tetragonal LiLaTa2O7 (space group #119) was studied in r²SCAN (remark: without LO-TO splitting), where its top optical phonon equals 923 cm⁻¹.